Calculated properties

Ho2SbO2 (space group I4/mmm) by DFT (r2SCAN) → Ho 5d partial density of states at the Fermi level per eV per Ho atom 0.050, Sb 5s partial density of states at the Fermi level per eV per Sb atom 0.017, Sb 5p partial density of states at the Fermi level per eV per Sb atom 0.45, O 2p partial density of states at the Fermi level per eV per O atom 0.011
Y2Sc2C2N (space group C2/m) by DFT (r2SCAN) → Y 4d partial density of states at the Fermi level per eV per Y atom 0.15, Sc 3d partial density of states at the Fermi level per eV per Sc atom 0.093, C 2p partial density of states at the Fermi level per eV per C atom 0.023, N 2p partial density of states at the Fermi level per eV per N atom 0.012
SrIr2Zn9 (space group I4_1/amd) by DFT (r2SCAN) → Sr 4d partial density of states at the Fermi level per eV per Sr atom 0.56, Ir 5d partial density of states at the Fermi level per eV per Ir atom 0.51, Zn 3d partial density of states at the Fermi level per eV per Zn atom 0.010
ScAu3Al2 (space group P6_3/mmc) by DFT (r2SCAN) → Sc 3d partial density of states at the Fermi level per eV per Sc atom 0.62, Au 5d partial density of states at the Fermi level per eV per Au atom 0.059, Al 3p partial density of states at the Fermi level per eV per Al atom 0.25
Pd6AgSn (space group P4/mmm) by DFT (r2SCAN) → Pd 4d partial density of states at the Fermi level per eV per Pd atom 0.71, Ag 4d partial density of states at the Fermi level per eV per Ag atom 0.15, Sn 5s partial density of states at the Fermi level per eV per Sn atom 0.20, Sn 5p partial density of states at the Fermi level per eV per Sn atom 0.28
LaRh2PdGa4 (space group R-3m) by DFT (r2SCAN) → La 5d partial density of states at the Fermi level per eV per La atom 0.55, La 4f partial density of states at the Fermi level per eV per La atom 0.14, Rh 4d partial density of states at the Fermi level per eV per Rh atom 0.55, Pd 4d partial density of states at the Fermi level per eV per Pd atom 0.21, Ga 4s partial density of states at the Fermi level per eV per Ga atom 0.044, Ga 4p partial density of states at the Fermi level per eV per Ga atom 0.28
LaNi2Ge2 (space group P4/nmm) by DFT (r2SCAN) → La 5d partial density of states at the Fermi level per eV per La atom 0.72, La 4f partial density of states at the Fermi level per eV per La atom 0.086, Ni 3d partial density of states at the Fermi level per eV per Ni atom 0.69, Ge 4s partial density of states at the Fermi level per eV per Ge atom 0.042, Ge 4p partial density of states at the Fermi level per eV per Ge atom 0.40
RhPd6Zn5 (space group Cmmm) by DFT (r2SCAN) → Rh 4d partial density of states at the Fermi level per eV per Rh atom 1.94, Pd 4d partial density of states at the Fermi level per eV per Pd atom 0.26, Zn 3d partial density of states at the Fermi level per eV per Zn atom 0.008
Y5Zr (space group Amm2) by DFT (r2SCAN) → Y 4d partial density of states at the Fermi level per eV per Y atom 0.95, Zr 4d partial density of states at the Fermi level per eV per Zr atom 1.44
Ni12ZnSn3 (space group P4/mmm) by DFT (r2SCAN) → Ni 3d partial density of states at the Fermi level per eV per Ni atom 0.74, Zn 3d partial density of states at the Fermi level per eV per Zn atom 0.016, Sn 5s partial density of states at the Fermi level per eV per Sn atom 0.075, Sn 5p partial density of states at the Fermi level per eV per Sn atom 0.13
Mg2RuAl (space group P4mm) by DFT (r2SCAN) → Ru 4d partial density of states at the Fermi level per eV per Ru atom 0.39, Al 3p partial density of states at the Fermi level per eV per Al atom 0.35
Ag2CrZr2S6 (space group P2/c) by DFT (r2SCAN) → Ag 4d partial density of states at the Fermi level per eV per Ag atom 0.037, Cr 3d partial density of states at the Fermi level per eV per Cr atom 0.73, Zr 4d partial density of states at the Fermi level per eV per Zr atom 1.05, S 3p partial density of states at the Fermi level per eV per S atom 0.11
Sr3Sn4Sb (space group I4/mcm) by DFT (r2SCAN) → Sr 4d partial density of states at the Fermi level per eV per Sr atom 0.28, Sn 5s partial density of states at the Fermi level per eV per Sn atom 0.057, Sn 5p partial density of states at the Fermi level per eV per Sn atom 0.42, Sb 5s partial density of states at the Fermi level per eV per Sb atom 0.006, Sb 5p partial density of states at the Fermi level per eV per Sb atom 1.45
Co2Ni5Rh4 (space group C2/m) by DFT (r2SCAN) → Co 3d partial density of states at the Fermi level per eV per Co atom 0.86, Ni 3d partial density of states at the Fermi level per eV per Ni atom 0.73, Rh 4d partial density of states at the Fermi level per eV per Rh atom 0.76
Sc11Mg9Pd4 (space group Cmmm) by DFT (r2SCAN) → Sc 3d partial density of states at the Fermi level per eV per Sc atom 1.36, Pd 4d partial density of states at the Fermi level per eV per Pd atom 0.086
CaHfAs2 (space group R-3m) by DFT (r2SCAN) → Ca 3d partial density of states at the Fermi level per eV per Ca atom 0.072, Hf 5d partial density of states at the Fermi level per eV per Hf atom 0.16, As 4s partial density of states at the Fermi level per eV per As atom 0.001, As 4p partial density of states at the Fermi level per eV per As atom 0.087
Y2Ni3ZnGa4 (space group P-4m2) by DFT (r2SCAN) → Y 4d partial density of states at the Fermi level per eV per Y atom 0.78, Ni 3d partial density of states at the Fermi level per eV per Ni atom 0.60, Zn 3d partial density of states at the Fermi level per eV per Zn atom 0.018, Ga 4s partial density of states at the Fermi level per eV per Ga atom 0.030, Ga 4p partial density of states at the Fermi level per eV per Ga atom 0.48
YPtSi (space group Pnma) by DFT (r2SCAN) → Y 4d partial density of states at the Fermi level per eV per Y atom 0.48, Pt 5d partial density of states at the Fermi level per eV per Pt atom 0.23, Si 3p partial density of states at the Fermi level per eV per Si atom 0.36
La3MgPd2 (space group P4/mmm) by DFT (r2SCAN) → La 5d partial density of states at the Fermi level per eV per La atom 1.09, La 4f partial density of states at the Fermi level per eV per La atom 0.12, Pd 4d partial density of states at the Fermi level per eV per Pd atom 0.20
Cu12Al3Ge (space group P4/mmm) by DFT (r2SCAN) → Cu 3d partial density of states at the Fermi level per eV per Cu atom 0.095, Al 3p partial density of states at the Fermi level per eV per Al atom 0.46, Ge 4s partial density of states at the Fermi level per eV per Ge atom 0.062, Ge 4p partial density of states at the Fermi level per eV per Ge atom 0.50
Li2US3 (space group C2/m) by DFT (r2SCAN) → U 6d partial density of states at the Fermi level per eV per U atom 0.065, U 5f partial density of states at the Fermi level per eV per U atom 0.80, S 3p partial density of states at the Fermi level per eV per S atom 0.033
RhPt3B (space group Immm) by DFT (r2SCAN) → Rh 4d partial density of states at the Fermi level per eV per Rh atom 1.42, Pt 5d partial density of states at the Fermi level per eV per Pt atom 0.89, B 2p partial density of states at the Fermi level per eV per B atom 0.11
Ba2Ni2Ir (space group R-3m) by r²SCAN+rVV10 → Ba 5d partial density of states at the Fermi level per eV per Ba atom 0.51, Ni 3d partial density of states at the Fermi level per eV per Ni atom 0.32, Ir 5d partial density of states at the Fermi level per eV per Ir atom 0.37
TiCo4Ga5 (space group P4/mmm) by DFT (r2SCAN) → Ti 3d partial density of states at the Fermi level per eV per Ti atom 1.12, Co 3d partial density of states at the Fermi level per eV per Co atom 0.60, Ga 4s partial density of states at the Fermi level per eV per Ga atom 0.013, Ga 4p partial density of states at the Fermi level per eV per Ga atom 0.13
Pt14CuIn (space group Amm2) by DFT (r2SCAN) → Pt 5d partial density of states at the Fermi level per eV per Pt atom 1.38, Cu 3d partial density of states at the Fermi level per eV per Cu atom 0.22, In 5s partial density of states at the Fermi level per eV per In atom 0.083, In 5p partial density of states at the Fermi level per eV per In atom 0.15
PtAu7Zn4 (space group P-1) by DFT (r2SCAN) → Pt 5d partial density of states at the Fermi level per eV per Pt atom 0.25, Au 5d partial density of states at the Fermi level per eV per Au atom 0.087, Zn 3d partial density of states at the Fermi level per eV per Zn atom 0.005
Fe15Rh (space group Pm-3m) by DFT (r2SCAN) → Fe 3d partial density of states at the Fermi level per eV per Fe atom 0.68, Rh 4d partial density of states at the Fermi level per eV per Rh atom 0.33
Co3PdSb12 (space group R-3) by DFT (r2SCAN) → Co 3d partial density of states at the Fermi level per eV per Co atom 0.53, Pd 4d partial density of states at the Fermi level per eV per Pd atom 0.26, Sb 5s partial density of states at the Fermi level per eV per Sb atom 0.054, Sb 5p partial density of states at the Fermi level per eV per Sb atom 0.14
Ba6Au2HI3 (space group C2/m) by r²SCAN+rVV10 → Ba 5d partial density of states at the Fermi level per eV per Ba atom 0.15, Au 5d partial density of states at the Fermi level per eV per Au atom 0.004, H 1s partial density of states at the Fermi level per eV per H atom 0.003, I 5p partial density of states at the Fermi level per eV per I atom 0.011
La6Te3SeS2 (space group C2/m) by r²SCAN+rVV10 → La 5d partial density of states at the Fermi level per eV per La atom 0.50, La 4f partial density of states at the Fermi level per eV per La atom 0.11, Te 5s partial density of states at the Fermi level per eV per Te atom 0.002, Te 5p partial density of states at the Fermi level per eV per Te atom 0.046, Se 4p partial density of states at the Fermi level per eV per Se atom 0.032, S 3p partial density of states at the Fermi level per eV per S atom 0.025
MgRhCu2 (space group F-43m) by DFT (r2SCAN) → Rh 4d partial density of states at the Fermi level per eV per Rh atom 0.31, Cu 3d partial density of states at the Fermi level per eV per Cu atom 0.077
Al8BC5 (space group R-3m) by DFT (r2SCAN) → Al 3p partial density of states at the Fermi level per eV per Al atom 0.041, B 2p partial density of states at the Fermi level per eV per B atom 0.61, C 2p partial density of states at the Fermi level per eV per C atom 0.41